First-principles data

1. GaAs model cluster Ga(OH)₂(H₂O)-AsH₂ at the first transition state of its gallium–arsenic bond cleavage by HF in aqueous medium, 2 further explicit waters, etchant at 1 mol/L, a path on which the metal first binds the new group; at this point: Ga-F forms, Ga-O breaks and 2 H transfers: B3LYP-D4/C-PCM Ga-As distance (bond to the leaving group) 2.428 Å, magnitude of the imaginary frequency 189 cm-1, Ga-F distance (forming bond) 2.361 Å, angle between the forming bond and the bond to the leaving group 87 degrees